compound; system; theory; remark; transition level above valence band of orthorhombic Hf0.5Zr0.5O2 (+3/+1) [eV]
O vacancy with added H near the interface of orthorhombic Hf0.5Zr0.5O2(100) on amorphous SiO2; d = 0.7 Å from interface 1, in the o-Hf0.5Zr0.5O2 region; HSE; "one site in one model; the passivant doesn't stay bonded at the defect; includes a wider rearrangement of the stack; its depth differs with its charge; this method missed its lab check"; 3.49